Crystal; System; Method; Remark; Energy change on adsorption of the intact molecule (negative if bound) [eV]
pristine W(110); "(cyclopentadienyl)tris(dimethylamido)hafnium adsorbed on a full inhibitor layer of ethanethiol (bound by EtSH → C2H5S* + ½ H2; 6.1 per nm²), lateral cell area: 1.48 nm²"; rev-vdW-DF2//r2SCAN+rVV10; not checked against measurements; -0.32
a-SiO2 with a surface OH coverage of 4.1 per nm²; "bis(ethylcyclopentadienyl)ruthenium adsorbed on a full inhibitor layer of (3-aminopropyl)triethoxysilane (bound by APTES + H* → SiC7H18NO2* + C2H6O; 1.4 per nm²), less one molecule per cell,, lateral cell area: 1.45 nm²"; HSE06-D3(BJ)//r2SCAN+rVV10; "not checked against measurements; one patch of a glass that a learned potential made; the slab has a lower form"; -1.23